## Zn₄In₄Ga₃Ge in P1, No. 1
DFT (r2SCAN) results
remark: doubtful: the reference from which the result counts may be unsound
excess enthalpy over a mechanical mixture of C2/m ZnInGa and C2/m ZnInGe: -0.764 meV atom⁻¹